{"formula": "BiFe2AlO6", "sg": "R3", "case": "+3.6% shear strain between [1-100] and [0001]", "xc": "DFT (PBE)", "net magnetization [Bohr magnetons per atom]": 0.00}
{"formula": "half-Heusler IrMnSb", "sg": "F-43m", "case": "+2.4% uniaxial strain along [001]", "xc": "TPSS", "net magnetization [Bohr magnetons per atom]": 1.02, "experimental value": "unstrained IrMnSb (C1_b half-Heusler, F-43m): saturation moment per atom = 1.27 μB"}
{"formula": "CaCu5-type LaNi5", "sg": "#191", "xc": "DFT-LDA", "net magnetization [Bohr magnetons per atom]": 0.15}
{"formula": "Lu4Co7Sn6", "sg": "#229", "xc": "DFT (PBE)", "net magnetization [Bohr magnetons per atom]": 0.00}
{"formula": "τ-Ta2Co21B6", "xc": "DFT (PBE)", "net magnetization [Bohr magnetons per atom]": 0.64}
{"formula": "CrFe2F9", "sg": "#164", "xc": "PBE+U", "net magnetization [Bohr magnetons per atom]": 0.00}
{"formula": "Fe3CoPdCu", "sg": "#38", "xc": "DFT (PBEsol)", "net magnetization [Bohr magnetons per atom]": 1.65}
{"formula": "VNbS4", "sg": "#187", "case": "under biaxial strain of -1.2% in the (0001) plane", "xc": "vdW-DF-cx", "net magnetization [Bohr magnetons per atom]": 0.15}